Simulation summary

According to HSE06 hybrid DFT, F on O's site next to Li on Zn's site in InGaZnO4 in P2/m (Ga and Zn ordered in rows, charge +1, spin 1/2, on the O site with 3 In and 1 Zn at a mean 2.12 Å, about Cs symmetry, nucleus: Zn with 4 O at 1.93 to 1.98 Å, 2.53 Å from the atom with the most spin) has a quadrupole coupling eQVzz/h of ⁶⁷Zn of -7.54 MHz, a field-gradient asymmetry η of 0.46, a net spin on the atom (in its Voronoi cell) of 0.009 electrons, a net s spin on the atom (in its PAW sphere) of -0.005 electrons, a net p spin on the atom (in its PAW sphere) of -0.006 electrons and a net d spin on the atom (in its PAW sphere) of 0.020 electrons.

According to PBEsol on HSE06 geometries, a Mn dopant on a Zn site in zinc monoxide (charge +1, spin 2, about Cs symmetry, nucleus: Zn with 4 O at 1.95 to 2.02 Å, 3.26 Å from the atom with the most spin, mean of 2 alike) has a quadrupole coupling eQVzz/h of ⁶⁷Zn of 10.1 MHz and a net spin on the atom (in its Voronoi cell) of 0.009 electrons.